BaSrZr2O6 (P4/mmm) (+0.75% biaxial strain in the (001) plane) was studied in rigid-ion Morse (force field), where its strain-induced change in total energy equals 2.146 meV/atom and its mean biaxial stress (tension positive) equals 3.088 GPa.